DFT results

With LDA, we obtain for a (110) slab of Ag2BaY in P4/mmm (8.0 Å film) (remark: doubtful: it includes the strain energy of another functional's geometry) a surface energy σ of 0.96 J/m².
With EAM (force field), we obtain for the (010) surface of Fe5NiAl6 in Cmmm (6.0 Å film) a surface energy σ of 1.27 J/m².
With r2SCAN-L, we obtain for a (11-20) slab of Cu2SnSr in R-3m (8.9 Å film) (remark: doubtful: it includes the strain energy of another functional's geometry) a surface energy σ of 0.80 J/m².
Calculations on a (10-10) slab of Co5Mo in P-62m (11.3 Å film) with EAM (force field) yield a surface energy σ of 2.06 J/m².
With vdW-DF-cx, we obtain for the (010) surface of Pt7Cu4 in P-1 (4.6 Å film) (remark: doubtful: it includes the strain energy of another functional's geometry) a surface energy σ of 2.54 J/m².
With EAM (force field), we obtain for a (001) slab of CoNi4 in I4/m (5.2 Å film) a surface energy σ of 1.92 J/m².
With PET-OMat-S (machine-learned potential), we obtain for a (010) slab of TaTi in Cmmm (8.0 Å film) a surface energy σ of 1.43 J/m².
With r²SCAN, we obtain for a (110) slab of BiLaNi in F-43m (9.4 Å film) a surface energy σ of 0.93 J/m².
Calculations on the (110) surface of TaW2Mo in Fm-3m (4.5 Å film) with AM05 (remark: doubtful: it includes the strain energy of another functional's geometry) yield a surface energy σ of 3.39 J/m².
With PET-OMAD-S (machine-learned potential), we obtain for a (110) slab of BiCuF2S in Cmcm (11.0 Å film) a surface energy σ of 0.30 J/m².
Calculations on the (10-10) surface of Sc4RuZnGa2 in R-3m (6.7 Å film) with r²SCAN yield a surface energy σ of 1.64 J/m².
Calculations on a (0001) slab of Au2CuZn4 in R-3m (13.6 Å film) with BLYP (remark: doubtful: it includes the strain energy of another functional's geometry) yield a surface energy σ of 0.49 J/m².